Simulation summary

Compound  Symmetry  Case  Theory  Remark  Result
ClF5Li6  P2/m  O at the F position (site 2 of 3), 1 of 10 replaced  DFT-LDA  doubtful: it relaxed to a cell whose proportions differ from the given one's by over 8%  M_tot per cell 0.948 Bohr magnetons; highest spin moment of any atom 0.626 Bohr magnetons
TaNbC2  -  (110) film, about 11 Å thick ({100} on the underlying cubic axes), with Hf for the outermost Nb  DFT (PBEsol)  -  mean nearest-neighbor separation 2.184 Å; vertical distance between the top and bottom atoms 9.052 Å; minimum distance d_min from a substitution site to any atom in the rest of the slab 2.199 Å